GGA-PBE gives ScZrTiTaO₈ (I4̄) a harmonic mean of the directional hole effective masses of 1.768 m0.
RPBE predicts that ordered Zn₀.₂₅Cd₀.₇₅S₀.₇₅Se₀.₂₅ (Amm2) has a harmonic mean of the directional hole effective masses of 0.300 m0.
LDA gives GeSb₂Se₄ (R3m) (remark: doubtful: the gap is so narrow that the bands may be inverted) a harmonic mean of the directional hole effective masses of 0.180 m0.
PBE+D3(BJ) gives a 2D slab of ordered In₀.₅Ga₀.₅Te (P6₃mc) (layer count 3) a harmonic mean of the directional hole effective masses of 0.904 m0.
GGA-PBE gives CaSc₂Te₂Se₂ (P2/m) a harmonic mean of the directional hole effective masses of 0.244 m0.
PBE+D3(BJ) predicts that CdI2-type hafnium disulphide has a harmonic mean of the directional hole effective masses of 0.665 m0.
GGA-PBE gives ordered CaZn₀.₅Cd₀.₅O₂ (P4̄2m) (remark: doubtful) a harmonic mean of the directional hole effective masses of 2.615 m0.
GGA-PBE gives a sheet of WMoTe4 (C2/m) (2 layers) (remark: doubtful) a harmonic mean of the directional hole effective masses of 2.608 m0.
GGA-PBEsol gives KLaTi₂O₆ (I4̄2m) (remark: doubtful) a harmonic mean of the directional hole effective masses of 1.156 m0.
LDA gives ScInGaN₃ (P3m1) a harmonic mean of the directional hole effective masses of 0.673 m0.
LDA predicts that Zr₂O₂STe (P2₁) has a harmonic mean of the directional hole effective masses of 0.583 m0, a Hill shear modulus of 42.51 GPa and a polycrystalline Young's modulus (Hill) of 115.2 GPa.
GGA-PBE gives ordered PbS₀.₈Se₀.₂ (C2/m) (remark: doubtful) a harmonic mean of the directional hole effective masses of 0.144 m0.
PBE+D4 gives a 2D slab of ordered GaTe₀.₅Se₀.₅ (P3̄m1) (layer count 2) a harmonic mean of the directional hole effective masses of 1.067 m0.
GGA-PBEsol gives InAlO₃ (Cm) a harmonic mean of the directional hole effective masses of 1.492 m0.
r²SCAN predicts that ordered Ba₀.₅Sr₀.₂₅Ca₀.₂₅ZrO₃ (I4/mmm) (remark: doubtful) has a harmonic mean of the directional hole effective masses of 1.293 m0.
MS2 predicts that Ca₆As₃BrCl₂ (P31m) (remark: doubtful) has a harmonic mean of the directional hole effective masses of 1.028 m0.
r²SCAN+D3(BJ) gives a 2D slab of tellurobismuthite (bismuth(III) telluride) (layer count 2) (remark: doubtful) a harmonic mean of the directional hole effective masses of 3.272 m0.
rVV10 predicts that a 2D slab of 2H-tungsten telluride (layer count 4) (remark: doubtful) has a harmonic mean of the directional hole effective masses of 0.413 m0.
GGA-PBE predicts that ScGaBi₂O₆ (R3) (remark: doubtful) has a harmonic mean of the directional hole effective masses of 1.957 m0.
GGA-PBE gives ordered Mg₀.₈Zn₀.₂O (C2/m) a harmonic mean of the directional hole effective masses of 1.226 m0.
r²SCAN predicts that ordered NaTa₀.₅Nb₀.₅O₃ (R3) (remark: doubtful) has a harmonic mean of the directional hole effective masses of 4.849 m0.
PBE+D3(BJ) predicts that a 2D slab of SiS₂ (silicon(IV) sulfide) (P4₂/nmc) (layer count 2) (remark: doubtful) has a harmonic mean of the directional hole effective masses of 0.619 m0.
PBE+D3(BJ) predicts that In2AlGa2As5 (P1) has a harmonic mean of the directional hole effective masses of 0.081 m0.
GGA-PBE predicts that MgSn₂Br₆ (P3̄1m) has a harmonic mean of the directional hole effective masses of 0.518 m0.